Calculated properties

PBEsol run on In₂BiS (space group #166) (remark: without LO-TO splitting) finished: highest zone-center phonon = 128 cm⁻¹